Computed values

We ran PET-OMat-S (machine-learned potential) on MoSi₂C₃ (No. 36) and found that its formation energy from the elements is 0.18 eV per atom.
We ran r2SCAN on Na₂LiRhH₆ (No. 164) (remark: without LO-TO splitting) and found that its highest-frequency Γ mode without LO–TO splitting is 1902 1/cm.